Ga6FeDy2 (Fm-3m) by r2SCAN → shear modulus G 33 GPa, elastic modulus (E) 89 GPa
cubic Lu2Ti2O7 (100)/cubic RuGe (100) heterojunction by r2SCAN+rVV10 with HSE06 band edges → band offset VBM(film) − VBM(substrate) -3.64 eV, band offset CBM(film) − CBM(substrate) 0.0826 eV
cubic SrSe (100)/tetragonal LaOF (100), coincidence cell 2 by r2SCAN+rVV10 → work of separation 0.539 J/m², shortest nearest-neighbour distance across the interface 2.42 Å, interface dipole (ID) 1.10 eV
orthorhombic Bi2Al4O9 (001)/tetragonal Pb2ZrTiO6 (110) [perovskite (100)] heterojunction by r2SCAN+rVV10 with HSE06 band edges → band offset VBM(film) − VBM(substrate) -0.0327 eV